Computed values

## GeHfSi₇Ti₇ (Pm)
r2SCAN results
density of electronic states g(E) within roughly 0.4 eV on either side of the Fermi level: 0.364 states/eV per atom

## Fe (I4/mmm)
WC results
density of electronic states g(E) within roughly 0.4 eV on either side of the Fermi level: 1.279 states/eV per atom
maximum local spin moment: 1.537 μB
observed: Fe (γ (fcc)): ordered moment 0.7 μB (for Fe, precipitates in fcc copper, 1.5-4.6 K, neutron diffraction)

## C₃Hf₃N₄Nb₄ (Cm), +0.5% uniaxial strain parallel to [010]
PBEsol results
density of electronic states g(E) within roughly 0.4 eV on either side of the Fermi level: 0.334 states/eV per atom
strain-induced change in total energy: 0.348 meV per atom
stress along the uniaxial loading direction (positive for tension): 2.159 GPa

## B6N5P (Cm), -0.8% biaxial strain in the (001) plane
LDA results
density of electronic states g(E) within roughly 0.4 eV on either side of the Fermi level: 0.110 states/eV per atom

## Nb3MoS8 (Pmm2)
rev-vdW-DF2 results
remark: doubtful
density of electronic states g(E) within roughly 0.4 eV on either side of the Fermi level: 0.576 states/eV per atom

## Ca₃NiReSe₇ (I4mm)
LDA results
density of electronic states g(E) within roughly 0.4 eV on either side of the Fermi level: 0.560 states/eV per atom

## hexagonal Mg₂Ni (P6₂22), biaxially strained by +2.4% in the (101̄0) plane
LDA results
density of electronic states g(E) within roughly 0.4 eV on either side of the Fermi level: 0.522 states/eV per atom

## TiMo3Co8 (P-4m2)
PBEsol results
density of electronic states g(E) within roughly 0.4 eV on either side of the Fermi level: 1.592 states/eV per atom
spin polarisation in the vicinity of the Fermi level: -10.92 %
maximum local spin moment: 0.490 μB